PBEsol predicts that ordered Hf0.25Zr0.75O2 (#65) has a me* of 0.79 mₑ.

PBEsol gives an ultrathin sheet of ordered InTe0.5Se0.5 (remark: doubtful) an ionization energy of 5.31 eV.

PW91 gives monoclinic NiP2 a me* of 0.17 mₑ.

PBE gives Co2Pt4Ge3 (#38) (-0.5% (001) biaxial strain) a near-Fermi-level density of states (DOS, window half-width ≈ 0.2 eV) of 0.658 states/eV per atom, a spin polarization near the Fermi level of -42.21 %, a largest atomic spin magnetic moment of 0.782 μ_B, a total energy per atom referenced to zero strain of 0.380 meV per atom and an average in-plane stress (tensile positive) of -0.712 GPa.